Simulation summary

* InGaZnO₄ (amorphous, low density, 5.53 g/cm³), O atom (neighbours Zn at 1.86 Å (which has 3 O), In at 2.03 Å (4 O), In at 2.19 Å (6 O); 2.82 Å from the defect) at an O vacancy (charge +2; the missing O was bonded to 2 In and 1 Ga; nearest metals In at 2.4 Å, In at 2.5 Å, Ga at 2.9 Å, Ga at 3.0 Å and Zn at 3.1 Å), 1 eV broadening, energies calibrated against the measured ZnO peak: r2SCAN with a full core hole (remark: not checked against measurements; a learned potential made the glass) peak cross-section of the O K-edge absorption (1st of 3 peaks) 0.41 Mb, peak cross-section of the O K-edge absorption (2nd of 3 peaks) 0.91 Mb, peak cross-section of the O K-edge absorption (3rd of 3 peaks) 0.43 Mb